Calculated properties

formula & system & functional & remark & absolute IR intensity A per cell (E-field perpendicular to the surface) [km/mol] \\
\hline
α-cristobalite SiO$_2$(101) with a single-silanol density of 4.9 nm⁻² & band of the skeletal bend at CH bonded to two C and Ir (mixed with the antisymmetric Ir-C stretch of CH bonded to two C and Ir; the lower in wavenumber of 2 such; one mode per cell) at the reacting site after the step O-H* + Ir(EtCp)(cod) → O-Ir(cod)* + EtCpH (cod = 1,5-cyclooctadiene), 1.6 nm² cell & rev-vdW-DF2 & not checked against measurements; the product may have lower forms & 0.0 \\